First-principles data

Formula  Space group  Functional  Bulk modulus K [GPa]
hexagonal AlCuRhMg₃Y₃  P6̄, No. 174  DFT-r2SCAN  65
orthorhombic Ni₂Sc₃Si₄  Pnma, No. 62  DFT-r2SCAN  129
imiterite HgAg₂S₂  -  DFT-r2SCAN  60
orthorhombic IrHfSc  Pnma, No. 62  DFT-r2SCAN  128